Simulation summary

We ran BLYP on the point defect Cu_Cr in TiCr2 intermetallic (space group Fd-3m) (1 in 16) (remark: doubtful: it includes the strain energy of another functional's geometry) and found that its substitutional energy is 0.99 eV.
When P substituting for Se (3-fold site) in Se2Cl (space group C2/m) (1 in 24) is calculated with r2SCAN+D3(BJ), the substitutional energy is 0.09 eV.